First-principles data

Within r²SCAN on r²SCAN+rVV10 geometries, a surface W atom (bonded to 10 W, and to Ga and C of the adsorbate; 0.1 Å above the adsorbate-free surface's top heavy atom) beside reacted GaEt3 (split into C4H10Ga (on W) and C2H5 (on W)) on adsorbate-free W(110) (adsorbed at an areal density of 0.88/nm²) (remark: other products may be lower) is found to have a Bader charge on W in the ground state of 0.13 e and a Bader charge of W with the core hole (hole charge included) of -0.46 e.
An O atom (bonded to 1 In, 1 Ga and 2 Zn; 3.79 Å from the defect) at interstitial H (charge +1; as a hydroxyl; nearest metals Ga at 2.5 Å, In at 2.5 Å, In at 2.6 Å, Ga at 2.7 Å and In at 2.8 Å) in a-InGaZnO (In:Ga:Zn = 4:2:3) was studied in LAK on r²SCAN geometries (remark: such values missed their lab check; a learned potential made the glass), where its oxygen-17 quadrupolar coupling C_Q equals 2.71 MHz.
the decomposition of surface-bound SiBr2N(CH3)2 to surface-bound N(CH3)2 and SiBr2 on silicon-terminated Mo3Si(110) was studied in rev-vdW-DF2 (remark: not checked against measurements), where its reaction energy at infinite separation of the adsorbed species equals 0.30 eV.
Within rev-vdW-DF2, Al(CH3)Br adsorbed on Al/Sc-terminated Al3Sc(111) is found to have an adsorbate net charge from Bader charge analysis of -0.35 e, a ΔΦ (after minus before adsorption) at one adsorbate per 1.16 nm² of 0.04 eV and a highest unscaled harmonic adsorbate frequency ω_max of 3022 cm^-1.
Within ωB97M-V//ωB97X-D3(BJ), gaseous Ge(OH)(dmap) (name: (1-dimethylamino-2-propoxo)(hydroxo)germanium) (remark: not checked against measurements; the ion is at best metastable) is found to have a VDE of the rearranged anion of 0.69 eV.
Within HSE06 on r²SCAN+rVV10 geometries, hexagonal Al0.67Sc0.33N (layered, basal planes fixed flat) with site occupancies of 2.08% Mg (cation) and 2.08% O (anion) (0 GPa, Al31Sc16MgN47O quasirandom supercell, single configuration) (remark: not checked against measurements) is found to have an energy above the wurtzite phase of 70.0 meV per formula unit.
Within transition-state theory on rev-vdW-DF2//r²SCAN+rVV10, the reaction O-H* + Mo(cht)(CO)3 → O-Mo(CO)3(cht·H)* (Mo(cht)(CO)3 = tricarbonyl(cycloheptatriene)molybdenum) at a full inhibitor layer of (dimethylamino)trimethylsilane (bound by SiMe3(NMe2) + H* → SiC3H9* + C2H7N; 2.8 per nm²) on amorphous SiO2 film surface with an areal OH density of 4.1/nm² (1.45 nm² periodic slab, gas held at 10 Pa) (remark: not checked against measurements; an upper limit; from a constrained structure, not a true saddle; one patch of a glass that a learned potential made; the slab has a lower form; the true top may be higher; with estimated vibrations) is found to have an Arrhenius parameter Ea for the rate constant from the adsorbed state at 250 °C of 2.22 eV, a common logarithm of the forward reaction rate coefficient (per second, from the adsorbed state) at 250 °C of -8.8 and a decadic logarithm of the reaction probability per incident molecule at 250 °C of -22.7.
the gas-phase ion-pair formation e⁻ + HfCl4(SMe2) → HfCl4⁻ + Me2S⁺ + e⁻ was studied in r²SCAN-D4//ωB97X-D3(BJ) (remark: not checked against measurements), where its thermodynamic energy threshold E_thr at 0 K equals 8.02 eV.